Simulation summary

[RPBE] Cl diffusion along the Σ9 (114)[1-10] symmetric tilt grain boundary in bcc Mo (remark: the same calculation in r2SCAN missed its lab check): energy of the substitutional Cl above the most stable state of Cl there = 0.49 eV, energy of the pair of substitutional Cl and a vacancy on Mo sites above the most stable state of Cl there = 1.34 eV, energy of the Cl interstitial or interstitialcy above the most stable state of Cl there = 0.00 eV
[DFT (r2SCAN)] Cl diffusion along the Σ13 (510)[001] symmetric tilt grain boundary in fcc Cu (remark: this method missed its lab check): energy of the substitutional Cl above the most stable state of Cl there = 0.32 eV, energy of the pair of substitutional Cl and a vacancy on Cu sites above the most stable state of Cl there = 0.00 eV, energy of the Cl interstitial or interstitialcy above the most stable state of Cl there = 0.49 eV